Compound	Space group	Case	Functional	Remark	Calculated photodiode Eg [eV]
ZnAs	Pbca	wavelength: 850, thickness: 600, diameter: 5, bias: 1.2, gap: HSE06, bands: hse06	HSE06, with r2SCAN's spin-orbit correction	-	0.90
ThSb2O7	Imma	wavelength: 248, thickness: 2000, diameter: 80, bias: 5, gap: HSE06, bands: semilocal	HSE06, with r2SCAN's spin-orbit correction	-	3.57
ordered Sn0.5Si0.5O2	P-1	wavelength: 248, thickness: 2000, diameter: 80, bias: 5, gap: HSE06, bands: semilocal	HSE06, with r2SCAN's spin-orbit correction	-	3.35
PbSb2O6-type CaSb2O6	P-31m	wavelength: 193, thickness: 2000, diameter: 80, bias: 5, gap: HSE06, bands: semilocal	HSE06, with r2SCAN's spin-orbit correction	-	4.79
BaZn2As2	Pnma	wavelength: 940, thickness: 600, diameter: 5, bias: 1.2, gap: HSE06, bands: hse06	HSE06, with r2SCAN's spin-orbit correction	-	0.63
HgGaAsCl2	Fddd	wavelength: 355, thickness: 2000, diameter: 80, bias: 5, gap: HSE06, bands: semilocal	HSE06, with r2SCAN's spin-orbit correction	-	2.85
ZnBeO2	Pna2_1	wavelength: 193, thickness: 1200, diameter: 40, bias: 3, gap: HSE06, bands: semilocal	HSE06, without spin-orbit coupling	-	4.70
LiGaO2	P212121	wavelength: 193, thickness: 1200, diameter: 40, bias: 3, gap: HSE06, bands: semilocal	HSE06, with r2SCAN's spin-orbit correction	-	5.06
Y2CS	P6_3/mmc	-	HSE06, with r2SCAN's spin-orbit correction	-	0.56
CdZnGe2AsP3	P1	wavelength: 670, thickness: 2000, diameter: 20, bias: 3, gap: HSE06, bands: semilocal	HSE06, with r2SCAN's spin-orbit correction	-	1.58
Cd4SeS3	I-42m	-	HSE06, with r2SCAN's spin-orbit correction	-	1.92
BiIn7Sb2Te6	P1	-	HSE06, with r2SCAN's spin-orbit correction	-	0.79
MgZnO2	I41/amd	wavelength: 193, thickness: 1200, diameter: 40, bias: 3, gap: HSE06, bands: semilocal	HSE06, without spin-orbit coupling	-	3.76
3R delafossite YCuO2	-	-	HSE06, with r2SCAN's spin-orbit correction	-	3.89
PbBi12O20	I23	wavelength: 248, thickness: 2000, diameter: 50, bias: 3, gap: HSE06, bands: semilocal	HSE06, with r2SCAN's spin-orbit correction	-	3.21
SrBiO3	P21/c	wavelength: 580, thickness: 600, diameter: 10, bias: 0.5, gap: HSE06, bands: semilocal, shift: -0.07	HSE06, with r2SCAN's spin-orbit correction and a shift set by hand	with an input set by hand	1.20
MgGa2Te2Se2	C2	wavelength: 430, thickness: 400, diameter: 20, bias: 0.8, gap: HSE06, bands: semilocal	HSE06, with r2SCAN's spin-orbit correction	-	2.23
MgSn2O5	Cc	-	HSE06, with r2SCAN's spin-orbit correction	-	3.80
HgGaAlGeAs4	I-4	wavelength: 940, thickness: 600, diameter: 5, bias: 1.2, gap: HSE06, bands: hse06	HSE06, with r2SCAN's spin-orbit correction	-	0.78
Sr2LaAlGe2O9	P3m1	wavelength: 248, thickness: 2000, diameter: 50, bias: 3, gap: HSE06, bands: semilocal	HSE06, with r2SCAN's spin-orbit correction	-	3.78
MgAlSbTe	Pmn2_1	wavelength: 355, thickness: 2000, diameter: 80, bias: 5, gap: HSE06, bands: semilocal, shift: 0.83	HSE06, with r2SCAN's spin-orbit correction and a shift set by hand	with an input set by hand	3.01
AlVO4 (aluminium orthovanadate)	C2/m	wavelength: 266, thickness: 1000, diameter: 30, bias: 2, gap: HSE06, bands: semilocal	HSE06, without spin-orbit coupling	-	3.86
SnO (tin(II) oxide)	P2_12_12_1	wavelength: 580, thickness: 500, diameter: 5, bias: 0, gap: HSE06, bands: semilocal	HSE06, with r2SCAN's spin-orbit correction	-	1.24
Ba3Mg6Bi5Sb	P-3m1	wavelength: 980, thickness: 1000, diameter: 20, bias: 1, gap: HSE06, bands: hse06	HSE06, with r2SCAN's spin-orbit correction	-	0.58
Ba2InHO3	P4/nmm	wavelength: 266, thickness: 1200, diameter: 40, bias: 3, gap: HSE06, bands: semilocal	HSE06, with r2SCAN's spin-orbit correction	-	3.67
Sn3O4 (tritin tetraoxide)	P2_1/c	-	HSE06, with r2SCAN's spin-orbit correction	-	2.48
ScSbO4	P2/c	wavelength: 193, thickness: 2000, diameter: 80, bias: 5, gap: HSE06, bands: semilocal	HSE06, with r2SCAN's spin-orbit correction	-	4.77
Ba3Bi2O6	I4/mmm	-	HSE06, with r2SCAN's spin-orbit correction	-	1.04
Ba2SrCaIn2Sb2O12	P1	wavelength: 266, thickness: 1200, diameter: 40, bias: 3, gap: HSE06, bands: semilocal	HSE06, with r2SCAN's spin-orbit correction	-	3.30
PbGa2O5	C2/c	wavelength: 355, thickness: 2000, diameter: 80, bias: 5, gap: HSE06, bands: semilocal	HSE06, with r2SCAN's spin-orbit correction	-	2.41
BaGe2PN5	Pna2_1	-	HSE06, with r2SCAN's spin-orbit correction	-	3.22
Th5SnO12	Pca2_1	wavelength: 248, thickness: 2000, diameter: 80, bias: 5, gap: HSE06, bands: semilocal, shift: 0.34	HSE06, with r2SCAN's spin-orbit correction and a shift set by hand	with an input set by hand	4.38